compound, space group, system, theory, density of states N(E) averaged over approximately EF ± 0.2 eV [states/eV per atom], spin polarization P close to the Fermi level [%], maximum site-projected spin moment [Bohr magnetons]
MnFeTi₂O₆, R3, at 4.5 GPa, WC, 0.398, 84.79, 3.759